Simulation summary

formula & case & theory & remark & quadrupole coupling C_Q of ¹⁷O [MHz] & field-gradient asymmetry η \\
\hline
low-density amorphous InGaZnO$_{4}$ (5.53 g/cm³) & O atom (bonded to 3 In and 1 Ga at 1.84 to 2.35 Å), defect-free, quenched sample 3 & DFT (r2SCAN) & such values missed their lab check; a learned potential made the glass & -3.52 & 0.70 \\